Simulation summary

## gas-phase bond cleavage in RhI(CO)₃⁻ yielding Rh(CO)₃ + I⁻
ωB97M-V//ωB97X-D3(BJ) results
remark: not checked against measurements
dissociation energy at 0 K: 1.38 eV